the gas-phase reaction MoOCl2 → MoCl2 + O was studied in a collision-limit estimate on PBE0-D3(BJ) with Lindemann falloff (remark: not checked against measurements), where its log10 of the upper limit to the rate constant in s⁻¹ at 300 °C in 100 Pa of N2 equals -42.4. An O atom (bonded to H and C; donating an H bond to O) of intact adsorbed acetic acid on (2×2) phase of fcc-site O on Ir(111) at 1/4 ML coverage (coverage 0.98 per nm²) was studied in RPBE ΔSCF on r²SCAN+rVV10 geometries (remark: not checked against measurements; at best metastable, as a reacted form is lower), where its O 1s BE shift (adsorbate-free surface WF added, ref. O bound to H and C in AcOH gas) equals -1.40 eV. Within CCSD(T)//ωB97X-D3(BJ), the gas-phase dissociative ionization e⁻ + HfCpH2 → HfCpH⁺ + H + 2 e⁻ (remark: not checked against measurements) is found to have a 0 K thermochemical limit for the reaction of 9.37 eV. the decomposition of the SiO adsorbate to O and Si adatoms on rhodium (111) was studied in r²SCAN+rVV10//rev-vdW-DF2 (remark: not checked against measurements; the slab's lower magnetic state isn't used), where its reaction energy E_rxn, non-interacting separate adsorbates equals 0.26 eV.